DFT results

| Compound | Symmetry | Case | Functional | Result |
|---|---|---|---|---|
| rhombohedral LaAgSeTe | R3̄m, #166 | - | mBEEF | volume 29.7 Å^3/atom |
| CsZnSb | P-6m2 | - | r²SCAN | volume 36.5 Å^3/atom |
| orthorhombic Ga₃InNAs₃ | Pmm2, #25 | - | GGA-PBEsol | bulk modulus B0 79 GPa |
| Sn3PbSi2 | Imm2 | - | SG4 | formation energy from the elements 0.23 eV atom⁻¹ |
| orthorhombic LiC | Immm, #71 | - | HSE06+BSE | Eb (lowest direct exciton) 1.164 eV; real part of the complex refractive index at 589 nm with excitonic effects 1.996 |
| MgCaNi2P2 | P-3m1 | - | HSE06 | volume 15.2 Å^3/atom |
| monoclinic MgCd₅S₄Se₂ | Cm, #8 | - | GGA-PBEsol | formation energy from the elements -0.73 eV atom⁻¹ |
| trigonal BeCd₂Te₃ | P3m1, #156 | at the lattice parameters of BeZn₂Te₃ | HISS+SOC | calculated minimum direct band gap 2.557 eV |
| monoclinic SrP₃ | C2/m, #12 | - | sX-LDA | calculated electronic band gap 0.75 eV |
| rhombohedral Mg₄ZnO₅ | R3̄m, #166 | - | MACE-MPA-0 (machine-learned potential) | elastic stiffness coefficient c44 78.34 GPa; polycrystalline Poisson's ratio ν (Hill average) 0.244; polycrystalline P-wave velocity 8.217 km/s; shear sound speed (polycrystalline) 4.783 km/s; elastic-constant Debye temperature TD 739.4 K |
| monoclinic MgHgZnS₃ | Cm, #8 | - | PET-OMAD-S (machine-learned potential) | volume 22.2 Å^3/atom |
| rhombohedral Cd₅S₂Se₂Te | R3m, #160 | - | PET-MAD-S 1.6 (machine-learned potential) | minimum optical phonon frequency ω_min at the Γ point (imaginary modes negative) 36.81 cm⁻¹ |